wurtzite GaN (space group P63mc), Pt on Ga's site, charge +2, spin 1/2, about Cs symmetry, nucleus: Ga with 4 N at 1.92 to 1.97 Å, 3.29 Å from the atom with the most spin, mean of 2 alike / HSE06 / quadrupole coupling eQVzz/h of ⁶⁹Ga 20.0 MHz / field-gradient asymmetry η 0.27 / net spin on the atom (in its Voronoi cell) 0.009 electrons / net p spin on the atom (in its PAW sphere) 0.003 electrons / net d spin on the atom (in its PAW sphere) 0.007 electrons